With PBEsol on HSE06 geometries, we obtain for a vacancy–vacancy defect pair (VN–VSi) in β-silicon nitride (P63/m, No. 176) (charge +1, spin 1, on the N site with 3 Si at a mean 1.73 Å, about C1 symmetry, nucleus: N with 3 Si at 1.73 to 1.75 Å, 2.61 Å from the atom with the most spin) an isotropic part of the nitrogen-14 hyperfine tensor of 3.81 MHz, a dipolar hyperfine coupling T of ¹⁴N (A∥ = A_iso + 2T) of 2.97 MHz, a quadrupolar coupling constant C_Q for nitrogen-14 of -1.54 MHz and an atomic spin population (Voronoi partitioning) of 0.113 electrons.